First-principles data

According to HSE06, RaPtI6 (space group R-3) has a computed band gap of 1.66 eV. According to r²SCAN, MnO (space group P4_2/mnm) has an energy of formation of -1.87 eV per atom. Experimentally, MnO (cubic, Fm-3m) has a formation enthalpy of -385 kJ/mol (298 K). According to r²SCAN, Na5NiS4 (space group P21/m) has a density of 2.30 g/cm³, an energy above competing phases of 66 meV/atom and a cohesive energy of 3.19 eV/atom. At the r²SCAN level, rock-salt AgI shows a density of 6.78 g/cm³, an energy above competing phases of 40 meV/atom and a cohesive energy of 2.33 eV/atom. As measured, AgI (phase not stated) has a cohesive energy of 108.3 kcal/mol (experimental atomization energy per formula unit). As measured, AgI (β) has a density of 5.67 g/cm³ (β form or βγ mixture at ordinary temperature).